DFT results

When Cu at an interstitial site in ReO3-type UO3 is calculated with r²SCAN with HSE06 band edges (remark: further charges may be stable; The perfect crystal gains by a distortion that a defect or a carrier set off in another calculation, so it is probably unstable at 0 K, and these numbers are for the undistorted form), the zero-phonon line for hole capture in charge state +1 is 2.02 eV, the reorganisation energy λ for hole capture by a centre of charge +1 is 0.72 eV, the mean phonon energy ħω for hole capture at q = +1 is 63 meV, the crossing-point barrier for nonradiative multiphonon hole capture by the center in charge state +1 is 0.59 eV, the vertical emission energy for radiative hole capture by the +1 state is 1.30 eV and the FWHM at 300 K of the luminescence from hole capture by a centre of charge +1 is 0.55 eV.